Si on Ga's site near the interface of amorphous HfO2 on amorphous InGa3Zn2O8, 3.0 Å into the amorphous InGa3Zn2O8 from interface 1; TASK (remark: one site in one model; shallow levels aren't counted); stable charge across the gap of amorphous InGa3Zn2O8 1 e
an O vacancy near the interface of amorphous Al2O3 on amorphous InGa3Zn2O8, 5.2 Å into the amorphous Al2O3 from interface 1; hybrid DFT (HSE06) (remark: one site in one model; shallow levels aren't counted; a lower structure may be missing); stable charge across the gap of amorphous InGa3Zn2O8 2 e